Simulation summary

Crystal, Symmetry, Case, Method, Remark, Result
Al₃La₂Ge₄, Cmce, "r2SCAN structure, axes a < c < b", GGA-PBEsol, -, ballistic conductance per unit area across the (111) plane 0.321 ×10¹⁵ S/m²
YRu2Ge2, I4/mmm, r2SCAN structure, GGA-PBEsol, -, ballistic conductance per unit area across the (001) plane 0.668 ×10¹⁵ S/m²; ballistic conductance per unit area across the (100) plane 0.461 ×10¹⁵ S/m²; ballistic conductance per unit area across the (110) plane 0.450 ×10¹⁵ S/m²; ballistic conductance per unit area across the (101) plane 0.508 ×10¹⁵ S/m²; ballistic conductance per unit area across the (111) plane 0.461 ×10¹⁵ S/m²
Mo3CoB3, Cmcm, "r2SCAN structure, axes a < b < c", r2SCAN + SOC, -, ballistic conductance per unit area across the (111) plane 0.472 ×10¹⁵ S/m²
beta′-CdAg, -, -, r²SCAN, not checked against measurements; the lattice has imaginary phonons at 295 K in one or more functionals, ballistic conductance per unit area across the (001) plane 0.828 ×10¹⁵ S/m²; ballistic conductance per unit area across the (110) plane 0.804 ×10¹⁵ S/m²; ballistic conductance per unit area across the (111) plane 0.854 ×10¹⁵ S/m²; orientation-averaged ballistic conductance per unit area 0.826 ×10¹⁵ S/m²